| Crystal | Symmetry | Method | Atomic volume [Å3/atom] |
|---|---|---|---|
| AgRuF8 | C2, monoclinic | PBE | 16.9 |
| Cs2SiH2Br4 | P42/mnm | r2SCAN+rVV10 | 31.6 |
| SrCa2MoO6 | P21/c, monoclinic | r2SCAN | 13.6 |
| Na2Fe2F13 | P-1, triclinic | r2SCAN | 13.1 |
| SbBO4 | I41/amd, tetragonal | PBE | 9.4 |
| PuNbO4 | C2/c, monoclinic | r2SCAN | 13.1 |
| CsCH3 | P63mc, hexagonal | r2SCAN | 17.1 |
| Li5Ni13O18 | C2/m | r2SCAN+U | 8.8 |